Simulation summary

PET-OMAD-S (machine-learned potential) gives Sr2InVS6 (Pmm2) a min. optical phonon freq. at Γ (imag. as negative) of 25.69 cm^-1. DFT (LDA) gives cesium peroxide (CsO) (Immm, orthorhombic) (at 4 GPa) a min. optical phonon freq. at Γ (imag. as negative) of 88.81 cm^-1. DFT-PBEsol gives Al$_{3}$As$_{2}$Sb (P3m1, trigonal) (-1% biaxial strain in the (0001) plane) a min. optical phonon freq. at Γ (imag. as negative) of 34.69 cm^-1. DFT-PBE predicts that Cu$_{2}$ScPS$_{2}$ (I4/mmm, tetragonal) has a min. optical phonon freq. at Γ (imag. as negative) of 41.54 cm^-1. DFT-PBEsol predicts that Sc$_{2}$GeSiO$_{7}$ (Cm, monoclinic) has a min. optical phonon freq. at Γ (imag. as negative) of 109.3 cm^-1, a one-third of the trace of the high-frequency dielectric tensor of 3.734 and an orientationally averaged refractive index in the long-wavelength limit of 1.932. DFT-PBEsol gives LiScO2 (P41212) a min. optical phonon freq. at Γ (imag. as negative) of 81.04 cm^-1, a one-third of the trace of the high-frequency dielectric tensor of 3.466, an orientationally averaged refractive index in the long-wavelength limit of 1.862 and a signed birefringence (n$_{ε}$ − n$_{ω}$) of -0.067. GFN1-xTB (tight binding) predicts that InGa3N4 (P-4m2) (+1.2% biaxial strain in the (001) plane) has a min. optical phonon freq. at Γ (imag. as negative) of 79.64 cm^-1. GFN1-xTB (tight binding) predicts that NbTi$_{3}$C$_{4}$ (P$\bar{4}$3m, cubic) has a min. optical phonon freq. at Γ (imag. as negative) of 122.7 cm^-1. PET-MAD-S 1.6 (machine-learned potential) gives Ta$_{2}$CuAgS$_{6}$ (Cmmm, orthorhombic) a min. optical phonon freq. at Γ (imag. as negative) of -118.6 cm^-1. MACE-MPA-0 (machine-learned potential) gives TiGe (P63/mmc) a min. optical phonon freq. at Γ (imag. as negative) of 85.01 cm^-1. DFT-PBE gives cubic tungsten trioxide (-0.75% biaxial strain in the (110) plane) a min. optical phonon freq. at Γ (imag. as negative) of -280.2 cm^-1. SevenNet-0 (machine-learned potential) gives Ti3Nb2N5 (R-3m) a min. optical phonon freq. at Γ (imag. as negative) of 88.76 cm^-1. DFT-PBEsol predicts that AgLuRb$_{2}$I$_{6}$ (Fm$\bar{3}$m, cubic) has a min. optical phonon freq. at Γ (imag. as negative) of -28.99 cm^-1. PBE+D3(BJ) gives 1T-PtSe2 (P-3m1) (+2% uniaxial strain along [0001], other dimensions held) a min. optical phonon freq. at Γ (imag. as negative) of 160.3 cm^-1. PBE+D3(BJ) predicts that AlBNP (P-6m2) (+4.5% shear strain between [1-100] and [11-20]) has a min. optical phonon freq. at Γ (imag. as negative) of 49.33 cm^-1. DFT-PBE predicts that Al$_{2}$PtCo (Fm$\bar{3}$m, cubic) has a min. optical phonon freq. at Γ (imag. as negative) of 161.4 cm^-1. MACE-MPA-0 (machine-learned potential) gives MoTiSr$_{2}$Te$_{6}$ (P$\bar{3}$m1, trigonal) (remark: doubtful: it relaxed to a cell whose proportions differ from the given one's by over 8%) a min. optical phonon freq. at Γ (imag. as negative) of -45.97 cm^-1. DFT-PBE gives ZrGeO4 (Cmmm) (on the lattice of TiGeO4) a min. optical phonon freq. at Γ (imag. as negative) of -80.39 cm^-1. MACE-MPA-0 (machine-learned potential) predicts that ordered Hg$_{0.5}$Cd$_{0.5}$Se (P3m1, trigonal) (at 1 GPa) has a min. optical phonon freq. at Γ (imag. as negative) of 26.30 cm^-1. PET-OMat-S (machine-learned potential) predicts that a two-dimensional crystal of GeBi$_{2}$Te$_{4}$ (+3% biaxial strain in its plane) has a min. optical phonon freq. at Γ (imag. as negative) of -48.59 cm^-1. GFN1-xTB (tight binding) gives GeSi$_{2}$N$_{4}$ (Imma, orthorhombic) (-0.8% biaxial strain in the (001) plane) a min. optical phonon freq. at Γ (imag. as negative) of 106.5 cm^-1. DFT-PBE gives ZrAg$_{2}$BaTe$_{4}$ (Cmm2, orthorhombic) (at 2 GPa) a min. optical phonon freq. at Γ (imag. as negative) of 35.96 cm^-1. rVV10 predicts that Sn2AsBr (Amm2) has a min. optical phonon freq. at Γ (imag. as negative) of -66.09 cm^-1. MACE-MPA-0 (machine-learned potential) predicts that SnZn$_{2}$SiO$_{6}$ (R3, rhombohedral) has a min. optical phonon freq. at Γ (imag. as negative) of 95.05 cm^-1.